DFT results

Calculations on Al2Mg2Se5 [P-3m1] (pressure: 2 GPa) with SCAN+rVV10 yield a harmonic mean of the directional hole effective masses of 0.670 m_e. Calculations on CuAu-ordered In0.5Ga0.5P [P-4m2] ((001) plane strained biaxially by -2.4%) with DFT-LDA yield a harmonic mean of the directional hole effective masses of 0.151 m_e. Calculations on Ag2CaS4Si [Pmn21] with r2SCAN meta-GGA yield a harmonic mean of the directional hole effective masses of 1.565 m_e. Calculations on C8H12S4 [P-1] (pressure: 1.5 GPa) with HSE06+D3 (remark: doubtful) yield a harmonic mean of the directional hole effective masses of 1.960 m_e. Calculations on wakefieldite (yttrium orthovanadate) with SCAN+rVV10 yield a harmonic mean of the directional hole effective masses of 4.310 m_e. Calculations on CaCu4O4Sr [I-4m2] (applied [100]–[001] shear of +2.25%) with r2SCAN meta-GGA yield a harmonic mean of the directional hole effective masses of 0.723 m_e, a strain energy per atom of 0.551 meV atom⁻¹ and a shear stress τ of 0.631 GPa. With r2SCAN meta-GGA, we obtain for Br5ClCs2Ti [I4mm] (remark: doubtful) a harmonic mean of the directional hole effective masses of 1.321 m_e. With DFT (PBEsol), we obtain for Mg4S4SeZn [P1] a harmonic mean of the directional hole effective masses of 0.591 m_e. Calculations on Br2CsCu [P4/nmm] with r2SCAN meta-GGA yield a harmonic mean of the directional hole effective masses of 1.455 m_e. With DFT-LDA, we obtain for ordered Si0.75Ge0.25S2 [I-42m] a harmonic mean of the directional hole effective masses of 0.888 m_e. Calculations on K2NiF4-type Ca2GeO4 [I4/mmm] (+1.5% biaxial strain in the (100) plane, other dimensions held) with PBEsol+D3 yield a harmonic mean of the directional hole effective masses of 1.256 m_e. Calculations on tantalum(V) oxide [P-1] with GLLB-SC (remark: doubtful) yield a harmonic mean of the directional hole effective masses of 1.235 m_e.